DFT results

| compound | symmetry | functional | remark | highest zone-center phonon frequency [cm-1] |
|---|---|---|---|---|
| TlCdBiCl6 | P312 | PBEsol | without LO-TO splitting | 245 |